DFT results

| formula | space group | system | method | remark | result |
|---|---|---|---|---|---|
| X1-Lu2SiO5 | - | cerium incorporated on the lutetium sublattice (site 2 of 2), 1 out of 8 | PBEsol+SOC | - | total spin moment per cell 0.961 Bohr magnetons; largest local spin magnetic moment μ_spin 0.893 Bohr magnetons; maximum magnitude of the site-projected orbital moment 0.569 Bohr magnetons |
| In2Ga2S5Se | C2 | neutral S vacancy (site 1 of 3), 30-atom cell, from the pure elements | DFT (r2SCAN) | - | formation enthalpy 1.45 eV |
| (010) K2SrZn2S4 surface | C2/m | slab thickness = 4.0 Å | hybrid DFT (HSE06) | - | electron affinity χ 1.75 eV |
| TiMo3STe7 | Pm | bromine incorporated on the tellurium sublattice (site 1 of 7), 1 out of 14 | rVV10 | - | energy of substitution -0.25 eV |
| Rb5SrK2Zn4Ge4 | P1 | near configuration | DFT (r2SCAN) | doubtful | total spin moment per cell 0.000 Bohr magnetons |
| TiIrP | P31m | S substituting for P (9-fold site), 1 in 9 | SCAN | doubtful: it includes the strain energy of another functional's geometry | energy of substitution 0.94 eV |
| Y2ScAlN4 | C2/m | (010) surface, 4.9 Å film | PET-MAD-S 1.6+D3(BJ) (machine-learned potential) | - | γ_surf 2.73 J m⁻² |
| Sc3As2Te | C2/m | - | DFT-PBEsol | - | B0 84 GPa |
| Ca2RhPd3Ge4 | P-4m2 | neutral rhodium vacancy defect, 40-atom supercell, referenced to the pure elements | DFT (r2SCAN) | - | formation enthalpy 2.09 eV |
| InAlPAs | Pmm2 | (100) surface, 10.2 Å film | DFT (r2SCAN) | - | electron affinity χ 4.20 eV |
| Co2HfSi2 | I4/mmm | rhenium incorporated on the silicon sublattice, 1 out of 10 | SG4 | - | DOS within ~0.4 eV of EF 0.635 states/eV per atom |
| V2Cu5Ni | P-4m2 | - | DFT (r2SCAN) | - | calculated band gap 0.00 eV |
| BaRuCoO5 | C2/c | neutral Ba vacancy, 32-atom cell | hybrid DFT (HSE06) | doubtful | calculated widest gap in the density of states around EF 1.181 eV; calculated energy separation between the highest filled and lowest empty states 1.181 eV; total spin moment per cell 6 Bohr magnetons; largest local spin magnetic moment μ_spin 3.059 Bohr magnetons |
| Ru2CoNi2Al5 | P4/mmm | (110) surface, 6.2 Å film | PBEsol+DMFT | - | maximum long-time d-shell magnetic moment in the paramagnetic phase 0.292 Bohr magnetons; max. instantaneous d moment 1.411 Bohr magnetons; quasiparticle mass enhancement 1.302 |
| (001) Bi2Te2Se surface | P21/m | slab thickness = 11.9 Å | HISS | doubtful: it includes the strain energy of another functional's geometry | γ_surf 0.32 J m⁻² |
| KNiAu3C6N6 | P312 | neutral interstitial hydrogen, calculated in a cell of 34 atoms | DD-r2SCANH | doubtful | calculated widest gap in the density of states around EF 1.251 eV |
| (010) SrCuMnTe3 surface | P21/m | slab thickness = 8.3 Å | hybrid DFT (HSE06) | doubtful: it includes the strain energy of another functional's geometry | γ_surf 0.33 J m⁻² |
| LiMnSb | P4/nmm | selenium incorporated on the antimony sublattice, 1 out of 8 | DFT (r2SCAN) | - | energy of substitution -0.41 eV |
| ScRu2Ge2 | I4/mmm | neutral ruthenium-on-scandium antisite, calculated in a cell of 25 atoms | SG4 | - | DOS within ~0.4 eV of EF 0.606 states/eV per atom |
| (110) MoMn2Al surface | P4/mmm | slab thickness = 6.2 Å | DFT-PBEsol | doubtful | electron work function 4.80 eV |
| Mn2HfWO8 | Cmmm | S substituting for O (next to 2 Mn and 1 W), 1 in 16 | SCAN+rVV10 | not the ground state | total spin moment per cell 16 Bohr magnetons; largest local spin magnetic moment μ_spin 3.680 Bohr magnetons |
| Ti2PtCu | P4/mmm | - | DFT (LDA) | - | DOS within ~0.4 eV of EF 1.122 states/eV per atom |
| epsilon-Fe5Al8 | - | hafnium incorporated on the aluminum sublattice (12-fold site), 1 out of 16 | DFT (r2SCAN) | - | DOS within ~0.4 eV of EF 0.469 states/eV per atom; spin polarization ratio near the Fermi energy -32.98 %; total spin moment per cell 17.22 Bohr magnetons; largest local spin magnetic moment μ_spin 2.218 Bohr magnetons |
| Ca3Mg3In2 | P-62m | neutral magnesium-on-indium antisite, calculated in a cell of 24 atoms | MS0 | - | DOS within ~0.4 eV of EF 0.596 states/eV per atom |